Computed values

When Ga4As2PSb [I-4] is calculated with GGA-PBEsol, the average electron effective mass is 0.03 m_0.

When Sn2Pb2S3Te [Amm2] is calculated with rVV10 (remark: doubtful: the gap is so narrow that the bands may be inverted), the average electron effective mass is 0.32 m_0.

When CdLi2SiSe4 [I-42m] is calculated with HSEsol, the average electron effective mass is 0.20 m_0.

When Rb2InBr5 [P4/mmm] is calculated with optB88-vdW, the average electron effective mass is 0.40 m_0.

We ran r²SCAN on PbZn3SSe3 [Cm] and found that its average electron effective mass is 0.27 m_0.

When Al2Mg2O5 [Ima2] is calculated with GGA-PBEsol, the average electron effective mass is 0.36 m_0.

When CuAlSeS [Pm] is calculated with r²SCAN, the average electron effective mass is 0.59 m_0.

We ran r²SCAN on Ca2SrNAs [P4/mmm] and found that its average electron effective mass is 0.20 m_0.

When V2Mg2O7 [C2/m] is calculated with LDA (remark: doubtful), the average electron effective mass is 1.96 m_0.

When Ba2Al2Se5 [P-3m1] is calculated with r2SCAN+D3(BJ), the average electron effective mass is 0.52 m_0.

In the lab, SrO (Fm-3m) at ambient pressure shows an electron mass of 0.77 m_e (polaron, Hall mobility). We ran AM05 on B1 SrO (at 12 GPa) and found that its average electron effective mass is 0.48 m_0.

When Ag2Na2Cl3Br [P4/mmm] is calculated with vdW-DF-cx, the average electron effective mass is 0.29 m_0.